Simulation summary

Bi5GdGe5MnTe15 [Cm] by r²SCAN+rVV10 (remark: the magnetic order is undecided) -> maximum magnetic moment on an individual atom 7.06 Bohr magnetons, spontaneous magnetization 0.17 T, energy advantage of parallel spin alignment over the best alternative arrangement 0.0 meV per magnetic atom
orthorhombic CoTe2 [Pnnm], (101) surface plane by r2SCAN meta-GGA -> γ_surf 0.39 J/m^2
Cs2Na [P42/mnm] by r2SCAN meta-GGA -> volume 103.9 A^3/atom
Mn2AlB [P-6m2] by r2SCAN meta-GGA -> formation energy per atom -0.10 eV/atom